DFT results

| formula | system | theory | remark | desorption energy of the etch product [eV] |
|---|---|---|---|---|
| Cl-terminated m-HfO2(-111) (9.2 Cl nm⁻²) | reaction Hf(CH3COO)* + 3 Cl* → Hf vacancy + HfCl3(CH3COO)(g) at a top Hf atom (originally bonded to 4 O and 3 Cl), simulation cell with a 1.31 nm² cross-section parallel to the surface | RPBE//r²SCAN+rVV10 | not checked against measurements; includes the strain of a crowded layer; may include a rearrangement of the surface | -0.13 |
| CoCl2(10-14) with one added CoCl2 unit | reaction Co(NMe2)* + Cl* → CoCl(NMe2)(g) at the added Co atom (originally bonded to 4 Cl), 1.49 nm² cell | r²SCAN+rVV10 | not checked against measurements | 2.07 |
| α-AlF3(01-12) with a single AlF3 ad-unit | reaction Al(CF3COO)3* → Al(CF3COO)3(g) at the added Al atom (originally bonded to 5 F), simulation cell with a 1.92 nm² cross-section parallel to the surface | rev-vdW-DF2//r²SCAN+rVV10 | not checked against measurements; a state may be metastable | 3.69 |
| bare α-Al2O3(0001) | reaction AlCl3(PEt3)2* + 3 H* (on O) → Al vacancy holding 3 H + AlCl3(PEt3)2(g) at a top Al atom (originally bonded to 3 O), 1.37 nm² cell | RPBE//r²SCAN+rVV10 | not checked against measurements; a state may be metastable; crowded by its periodic images | 0.02 |
| six-coordinated surface site of ScF3(100) | reaction Sc(HCOO)3* → Sc vacancy + Sc(HCOO)3(g) at a top Sc atom (originally bonded to 6 F), simulation cell with a 1.62 nm² cross-section parallel to the surface | ωB97M-V//r²SCAN+rVV10 | not checked against measurements; a state may be metastable; includes a rearrangement of the surface; the vacancy's form may be peculiar to r2SCAN+rVV10 | 5.08 |
| fluorinated monoclinic HfO2(-111), with 18.3 F per nm² | reaction HfCl2* + 2 F* → Hf vacancy + HfF2Cl2(g) at a top Hf atom (originally bonded to 6 F; already out on the surface, 6.3 Å from its lattice site), in a rebuilt form of the surface, 1.31 nm² cell | r²SCAN+rVV10 | not checked against measurements; the surface has many rebuilt forms, and lower ones may exist; the surface is metastable, as it has a lower form | 2.50 |
| MgCl2(10-14) | reaction Mg(SCH3)2* → Mg vacancy + Mg(SCH3)2(g) at a top Mg atom (originally bonded to 5 Cl), simulation cell with a 1.56 nm² cross-section parallel to the surface | rev-vdW-DF2//r²SCAN+rVV10 | not checked against measurements | 3.53 |
| 5-fold site on the GaF3(01-12) surface | reaction Ga(THF)* + 3 F* → Ga vacancy + GaF3(THF)(g) at a top Ga atom (originally bonded to 5 F), simulation cell with a 2.01 nm² cross-section parallel to the surface | RPBE//r²SCAN+rVV10 | not checked against measurements | 1.95 |
| HfF4(100) with an extra HfF4 formula unit | reaction Hf(Me2amd)3* + F* → HfF(Me2amd)3(g) (Me2amd = N,N'-dimethylacetamidinate) at the added Hf atom (originally bonded to 6 F), simulation cell with a 1.52 nm² cross-section parallel to the surface | ωB97M-V//r²SCAN+rVV10 | not checked against measurements; a state may be metastable | 3.80 |
| ZnF2(110) with an extra ZnF2 formula unit | reaction Zn(HCOO)* + F* → ZnF(HCOO)(g) at the added Zn atom (originally bonded to 5 F), simulation cell with a 1.65 nm² cross-section parallel to the surface | rev-vdW-DF2//r²SCAN+rVV10 | not checked against measurements | 2.27 |
| MnCl2(10-14) | reaction Mn(N2H4)* + 2 Cl* → Mn vacancy + MnCl2(N2H4)(g) at a top Mn atom (originally bonded to 5 Cl), simulation cell with a 1.58 nm² cross-section parallel to the surface | HSE06-D3(BJ)//r²SCAN+rVV10 | not checked against measurements | 2.96 |
| amorphous-state HfOF2 | reaction Hf(NMe2)3* + F* → Hf vacancy + HfF(NMe2)3(g) at a top Hf atom (originally bonded to 6 F), simulation cell with a 1.39 nm² cross-section parallel to the surface | rev-vdW-DF2//r²SCAN+rVV10 | not checked against measurements; one site of one small amorphous model | 2.75 |
| MgF2(110) | reaction Mg(Me2amd)* + F* → Mg vacancy + MgF(Me2amd)(g) (Me2amd = N,N'-dimethylacetamidinate) at a top Mg atom (originally bonded to 5 F), simulation cell with a 1.58 nm² cross-section parallel to the surface | HSE06-D3(BJ)//r²SCAN+rVV10 | not checked against measurements | 5.53 |
| fluorinated MgO(111), with 13.1 F per nm² | reaction Mg* + 2 F* → Mg vacancy + MgF2(g) at a top Mg atom (originally bonded to 3 O and 3 F), simulation cell with a 1.22 nm² cross-section parallel to the surface | rev-vdW-DF2//r²SCAN+rVV10 | not checked against measurements | 6.29 |
| β-PbF2 (111) surface | reaction PbI* + F* → Pb vacancy + PbFI(g) at a top Pb atom (originally bonded to 7 F), simulation cell with a 1.35 nm² cross-section parallel to the surface | RPBE//r²SCAN+rVV10 | not checked against measurements; may include a rearrangement of the surface; the vacancy's form may be peculiar to r2SCAN+rVV10 | 1.80 |
| LaCl3(10-10) | reaction LaBr2* + Cl* → La vacancy + LaClBr2(g) at a top La atom (originally bonded to 8 Cl), simulation cell with a 1.96 nm² cross-section parallel to the surface | r²SCAN+rVV10 | not checked against measurements | 4.99 |
| fluorinated rutile SnO2(110) (9.3 F/nm²) | reaction Sn(C2H5)2* + 2 F* → Sn vacancy + SnF2(C2H5)2(g) at a top Sn atom (originally bonded to 5 O and 1 F), simulation cell with a 1.29 nm² cross-section parallel to the surface | rev-vdW-DF2//r²SCAN+rVV10 | not checked against measurements; a state may be metastable; sensitive to the slab's thickness | 2.55 |
| BaF2(111) | reaction Ba(Me2amd)* + F* → Ba vacancy + BaF(Me2amd)(g) (Me2amd = N,N'-dimethylacetamidinate) at a top Ba atom (originally bonded to 7 F), 1.48 nm² cell | RPBE//r²SCAN+rVV10 | not checked against measurements | 3.03 |
| δ-ZnCl2(100) | reaction Zn(Me2amd)2* → Zn vacancy + Zn(Me2amd)2(g) (Me2amd = N,N'-dimethylacetamidinate) at a top Zn atom (originally bonded to 4 Cl), 1.82 nm² cell | RPBE//r²SCAN+rVV10 | not checked against measurements; a state may be metastable | 0.08 |
| SnF4(001) | reaction Sn(CH3CN)* + 4 F* → Sn vacancy + SnF4(CH3CN)(g) at a top Sn atom (originally bonded to 6 F), 1.65 nm² cell | rev-vdW-DF2//r²SCAN+rVV10 | not checked against measurements | 3.70 |
| SrF2(111) | reaction SrI* + F* → Sr vacancy + SrFI(g) at a top Sr atom (originally bonded to 7 F), simulation cell with a 1.29 nm² cross-section parallel to the surface | rev-vdW-DF2//r²SCAN+rVV10 | not checked against measurements | 6.01 |
| bare NiO(100) | reaction NiCl2(PMe3)* + 2 H* (on O) → Ni vacancy holding 2 H + NiCl2(PMe3)(g) at a top Ni atom (originally bonded to 5 O), 1.38 nm² cell | r²SCAN+rVV10 | not checked against measurements; a structure isn't fully relaxed; another spin state is close in energy | 3.17 |
| Co(0001) with an adatom | reaction Co(HCOO)2* → Co(HCOO)2(g) at the added Co atom (originally bonded to 3 Co), 1.31 nm² cell | r²SCAN+rVV10 | not checked against measurements; a state may be metastable | 3.68 |